Ia-3 Y2O3(110) on P42/nmc HfO2(100)
functional: r2SCAN+rVV10
work of interfacial separation: 3.17 J m⁻²
shortest interfacial contact distance: 2.08 Å
interface dipole barrier: -1.33 eV

RuAl(110) on Y2O3(110) (bixbyite structure)
functional: r2SCAN+rVV10
remark: this method failed a lab check: a work of adhesion's change between two substrates
work of separation (WoS): 1.36 J m⁻²
metal–substrate work of adhesion Wa (not exceeding 2σ_metal): 1.36 J m⁻²
wetting angle θ: 120 deg

trigonal CaI2(0001)/rhombohedral Sr2NI(10-14) interface
functional: r2SCAN+rVV10 with HSE06 band edges
valence band discontinuity ΔEv (positive if higher in CaI2): -2.99 eV
conduction band discontinuity ΔEc (positive if higher in CaI2): -1.51 eV

fluorite CaF2(110)/tetragonal Ba2OTe(001) interface
functional: r2SCAN+rVV10 with HSE06 band edges
valence band discontinuity ΔEv (positive if higher in CaF2): -5.05 eV
conduction band discontinuity ΔEc (positive if higher in CaF2): 2.03 eV

MnB (manganese monoboride) [I41/amd, no. 141], (112) surface
functional: r²SCAN
γ_surf: 2.4 J m⁻²

Fm-3m Rh(100) on Fm-3m LiCl(100)
functional: r2SCAN+rVV10
remark: this method failed a lab check: work of separation
work of interfacial separation: 0.656 J m⁻²

Sr2TiO4(001) (K2NiF4 structure)/V(110) interface
functional: r2SCAN+rVV10
remark: this method failed a lab check: a work of adhesion's change between two substrates
work of separation (WoS): 1.64 J m⁻²
metal–substrate work of adhesion Wa (not exceeding 2σ_metal): 1.64 J m⁻²
wetting angle θ: 116 deg

Ru/InAlP2(110) Schottky contact
functional: r2SCAN with HSE06 band edges
remark: this method failed a lab check: a barrier's change between two contacts on one III–V crystal; this method failed a lab check: a barrier's change between two nitrides or other such compounds on Si or Ge
ΦBn: 0.919 eV
ΦBp: 1.31 eV

TeO3 (tellurium(VI) oxide) [P6322, no. 182]
functional: derived from HSE06 and from an estimate of the branch point (r2SCAN+rVV10)
shifted branch point energy EBP above the conduction band edge: 1.460 eV

cubic FeCo(110) on a cubic SrTiO3(110) substrate
functional: r2SCAN+rVV10
shortest interfacial contact distance: 2.07 Å
interface dipole barrier: 1.15 eV

delafossite PtCoO2(0001) on a cubic ZnS(111)A substrate
functional: r2SCAN+rVV10
shortest interfacial contact distance: 2.38 Å
interface dipole barrier: 1.96 eV

β-In0.25Ga1.75O3/β-AlIn0.5Ga0.5O3 on β-Ga2O3(010)
functional: a dielectric-dependent hybrid+SOC
remark: this method failed a lab check: barrier for holes
valence band discontinuity ΔEv (positive if higher in β-In0.25Ga1.75O3): 0.0310 eV